Calculated properties

formula, symmetry, case, functional, remark, result
amorphous HfO₂ on an amorphous SiO₂ substrate, -, Si atom (bonded to 4 O at 1.60 to 1.64 Å; 7.4 Å from the defect's centre; 1.5 Å into the amorphous SiO2 from the other interface) at interstitial H (charge +1; 5.7 Å into the amorphous SiO2 from the interface) in a stack, r2SCAN ΔSCF on HSE06 geometries, atoms' shifts narrowly missed their lab check; one small model of the interface; the frozen core made Si's shifts 12% too large in test molecules, core-level Si 2p binding-energy shift (relative to the same atom without the defect) 0.26 eV
interstitial O atom near the interface of an Al₂O₃ layer on Si(001), -, "0.6 Å into the Si from interface 2, the lower (001) face of Si against Al2O3, bonded to 2 Si at charge 0, bonded to 2 Al at charge -2", TASK, one site in one model; a metastable level in HSE06; not converged with the cell's size; its depth differs with its charge; the same calculation in HSE06 missed its lab check, transition level above valence band of Si (-1/-2) 0.34 eV
a-Ga-Zn-O (cation ratio Ga:Zn = 5:1), -, "Ga atom (bonded to 5 O; 3.43 Å from the defect) at interstitial H (charge +1; as a hydroxyl; nearest metals Ga at 2.3 Å, Ga at 2.8 Å, Ga at 2.9 Å, Zn at 2.9 Å and Ga at 3.1 Å)", LAK on r2SCAN geometries, such values missed their lab check; a learned potential made the glass, quadrupole coupling C_Q of ⁷¹Ga 24.0 MHz
"MFM capacitor at V = 0 (film: Pca21 HfO₂ (001), both electrodes: TiN (111) with Ti termination)", -, "8 cation planes thick, rock-salt TiN strained to fit the film, abrupt single-domain model, polarization counted from cubic fluorite, with 1/2 O removed and 1/2 N added for each outermost cation at its top interface, polarized toward the top interface, at the interface that the polarization points toward", r2SCAN+rVV10, not checked against measurements; the film reconstructed here, areal density of contacts from the film's N to the electrode's Ti 11.5 per nm²; shortest length of contacts from the film's N to the electrode's Ti 2.07 Å; mean length of contacts from the film's N to the electrode's Ti 2.16 Å; areal density of contacts from the film's O to the electrode's Ti 11.5 per nm²; shortest length of contacts from the film's O to the electrode's Ti 2.09 Å; mean length of contacts from the film's O to the electrode's Ti 2.14 Å
unsupported (010) nanosheet of 10 cation layers taken from the θ polymorph of Al₂O₃ (C2/m), -, "Miller indices referred to a 11.8 × 2.9 × 5.6 Å cell, 3 HF adsorbed per 64 Å² surface cell on each side", r2SCAN+rVV10, not checked against measurements, "effective coordination number in cation layer 1 (counted from the surface, mean of both faces) 4.0; effective coordination number in cation layer 2 (counted from the surface, mean of both faces) 4.9; effective coordination number in cation layer 3 (counted from the surface, mean of both faces) 4.9; effective coordination number in cation layer 4 (counted from the surface, mean of both faces) 4.9; effective coordination number in cation layer 5 (counted from the surface, mean of both faces) 4.9"
initially clean Cu(110) with 8.4 Br atoms added per nm², -, "recoil ejection of Br from the surface, 3.157 eV Br recoil perpendicular to and away from the surface, site 0.16 Å below the outermost atom, 5 Br–Cu surface bonds, cell area 0.72 nm², 0 K, one run", r2SCAN molecular dynamics, "may be off, as the trajectory didn't conserve energy well", gain in potential energy (at 21.55 fs) 0.43 eV; gain in potential energy (at 39.99 fs) 0.92 eV; gain in potential energy (at 65.42 fs) 1.43 eV; gain in potential energy (at 95.85 fs) 1.89 eV; gain in potential energy (at 125.35 fs) 2.19 eV; gain in potential energy (at 167.2 fs) 2.44 eV
interstitial F in amorphous Ga-Zn oxide (Ga:Zn = 1:2), -, mean over sites, HSE06 (relaxed in HSE06), a learned potential made the glass; not checked against measurements; a lower hop is often missed; one hop doesn't show how mobile it is, "lowest single-hop barrier (charge -1, F moves to another place) 0.87 eV"
amorphous In-Ga-Zn-O (In:Ga:Zn = 3:1:1), -, "O atom (bonded to 2 In and 1 Ga at 1.82 to 2.19 Å), quenched structure 7, no defects", r2SCAN with semicore states, such values missed their lab check; a learned potential made the glass, quadrupole coupling C_Q of ¹⁷O 3.77 MHz
the gas-phase ligand exchange Ir(Me-amd)(CO)2 + SiH2Cl2 → IrCl(CO)2 + SiH2ClN(C(CH3)(NCH3))(CH3), -, "Me-amd: N,N'-dimethylacetamidinate", ωB97X-D3(BJ), -, reaction entropy at 298 K and 1 bar 12.9 J/(mol K); zero-point contribution to the reaction enthalpy 1.0 kJ/mol
Si–O bond cleavage in Si(OSiH₃)₂(OH)-OH (a cluster model of SiO₂) by H₂PO₄⁻ in aqueous solution, -, "plus 3 explicit H2O, etchant conc. 1 M, proceeding associatively", r2SCAN-D4/SMD//B3LYP-D4, this method missed its lab check; the change with temperature is unreliable, "log10 of the Eyring rate per bond in s⁻¹ (80 °C, 1 mol/L of etchant) 4.9; log10 of the Eyring rate per bond in s⁻¹ (160 °C, 1 mol/L of etchant) 4.5"
monoclinic zirconium(IV) oxide, "P2₁/c, No. 14", "Hf atom occupying a Zr lattice site complexed with a native O interstitial (Hf_Zr–Oᵢ), charge +1, spin 1/2, about C1 symmetry, nucleus: O with 1 O at 1.37 Å, 2 Zr at 2.19 to 2.58 Å and 1 Hf at 2.81 Å, part of the defect and with the most spin", HSE06, this charge is never the stable one, isotropic ¹⁷O hyperfine coupling a -45.2 MHz; axial ¹⁷O hyperfine coupling b (A∥ = a + 2b) -103 MHz; net spin on the atom (in its Voronoi cell) 0.560 electrons; net s spin on the atom (in its PAW sphere) 0.009 electrons; net p spin on the atom (in its PAW sphere) 0.508 electrons
O vacancy near the interface of SiO₂ on Si₀.₇₅Ge₀.₂₅(110) at the in-plane lattice constant of Si, -, "layer: amorphous SiO₂, distance from interface 1: 0.3 Å, bonded atoms: 2 Si", HSE06, one site in one model, "net spin moment (charge state 0) 0.00 μB; shortest distance across the vacancy, Si-Si (charge state 0) 2.43 Å"
MoN, Pnma, "Na migration by the interstitial mechanism, axes b < c < a", PBEsol on r2SCAN geometries, "not checked against measurements; the perfect host can distort, which makes this less sure", "migration barrier (along [010]) 2.08 eV; migration barrier (in all three dimensions) 2.25 eV; solution energy at the highest saddle (against bulk Na) 10.46 eV; energy of the true interstitial above the lowest form, where it takes a host atom's site 0.75 eV; migration barrier as a true interstitial, never resting on a host atom's site 1.33 eV"
clean NiAl(110), -, "ordered monolayer of the thiol C8H18S (R-SH → RS* + ½ H2, R = octyl), packing density 4.33 molecules/nm², 1 per supercell", rev-vdW-DF2, this kind of calculation missed its lab check; such tilts were far too large, tilt of the tails from the surface normal 45 degrees
an extra S atom in amorphous WSi2, -, "mean over cells, most stable site half filled in equilibrium with ideal triplet S2 gas", PBEsol on rescaled r2SCAN geometries, "not checked against measurements; a most stable site has a host atom moved to another place, and a lower one may have been missed; a learned potential made the glass", log10 of the gas pressure in bar (25 °C) -25.2; log10 of the gas pressure in bar (100 °C) -18.1; log10 of the gas pressure in bar (400 °C) -5.6
Pd at the coincidence boundary between Cu (001) and TiN (001), -, "solute at its lowest-energy site, one per 0.83 nm², with TiN strained 1.5% and 1.5% to fit a 13:9 surface-cell match at 33.7° rotation", r²SCAN, "an idealized interface, with no sites tried inside the TiN", shortest Pd-Cu distance from the solute 2.54 Å; Bader charge of the Pd solute -0.32 e; Voronoi volume of the Pd solute 13.8 Å³
amorphous HfO₂ with a surface fluorine density of 6.7 nm⁻², -, "surface F atom (bonded to Hf; 1.8 Å below the adsorbate-free surface's top heavy atom) beside intact adsorbed EtSH, surface coverage 0.84 nm⁻²", r2SCAN+rVV10, "one small patch, and a learned potential made the glass; the surface is metastable, as it has a lower form", bond length F-Hf 1.96 Å
perovskite compound LaLuO₃, -, "(110) film, 0% epitaxial strain, P1̄ structure, pseudocubic cell with a ≤ b", LDA, the same calculation in PBEsol on the r2SCAN+rVV10 structure missed its lab check, optical permittivity along a 4.52; optical permittivity along b 4.74; optical permittivity along c 4.74
amorphous In-Ga-Zn oxide (In:Ga:Zn = 1:3:2), -, "O atom (bonded to 2 Ga and 1 Zn; 3.42 Å from the defect) at an O vacancy with one H 2.2 Å away (charge -1; as H on metal; the missing O was bonded to 3 Ga; the metals nearest to the vacant site are Ga at 1.6 Å, Ga at 1.6 Å, Ga at 2.5 Å, Ga at 3.2 Å and Ga at 3.3 Å)", r²SCAN, "not checked against measurements; a learned potential made the glass; metals trap two of the electrons, and in HSE06 such forms are almost never as stable as charge +1; without the cell's charged background, about 0.2 eV higher per unit of positive charge; with the core hole its sign may differ", initial-state O 1s binding-energy shift (relative to its element's mean in the defect-free film) -0.04 eV; initial-state O 1s binding-energy shift (relative to the same atom without the defect) -0.17 eV
elementary step SiH₄* + Br* → SiH₃* + HBr* on hexagonal MoSi₂(101̄1) with Si termination, -, -, harmonic transition-state theory on RPBE//rev-vdW-DF2, the surface itself rearranges, "log10 of the forward rate constant in s⁻¹ (200 °C, per site at unit coverages) -6.8; log10 of the forward rate constant in s⁻¹ (300 °C, per site at unit coverages) -3.6; log10 of the forward rate constant in s⁻¹ (400 °C, per site at unit coverages) -1.3"
rutile germanium(IV) oxide, "P4₂/mnm, No. 136", "N atom occupying an O lattice site complexed with a N atom occupying an O lattice site (NO–NO), charge +2, C1 symmetry, further mode above the host's phonon bands: the 2nd highest of 2, largest on an O with 3 Ge as neighbours", r²SCAN, -, harmonic wavenumber 906 cm-1
aluminium nitride (AlN), -, "Ta atom occupying an Al lattice site (TaAl), charge -1, spin 3/2, about Cs symmetry, nucleus: Al with 4 N at 1.82 to 1.90 Å, 3.21 Å from the atom with the most spin, mean of 2 alike", HSE06, sensitive to the k-mesh, quadrupole coupling eQVzz/h of ²⁷Al -3.71 MHz; field-gradient asymmetry η 0.73; net spin on the atom (in its Voronoi cell) 0.023 electrons; net s spin on the atom (in its PAW sphere) 0.006 electrons; net p spin on the atom (in its PAW sphere) 0.008 electrons; net d spin on the atom (in its PAW sphere) 0.003 electrons
"surface reaction CH₃N(CH₃)CHCH_ads → CH₃N(CH₂)CHCH_ads + H_ads on CoSi₂(110), Co/Si termination", -, -, harmonic transition-state theory on rev-vdW-DF2, this method missed its lab check on barriers, "log10 of the forward rate constant in s⁻¹ (200 °C) 3.4; log10 of the forward rate constant in s⁻¹ (300 °C) 4.9; log10 of the forward rate constant in s⁻¹ (400 °C) 6.0; log10 of the backward rate constant in s⁻¹ (300 °C, per site at unit coverages) 7.2"
rock salt lead monoselenide, "Fm3̄m, No. 225", K at an interstitial site (Kᵢ), r2SCAN+rVV10 with HSE06 band edges + a hydrogenic model with r2SCAN's band mass, "a lower state may be missing; the guest may have taken a host atom's site; spin-orbit coupling matters here, and is left out; this method missed its lab check", transition level above valence band (+1/0) 0.72 eV; transition level below conduction band (+1/0) 0.00 eV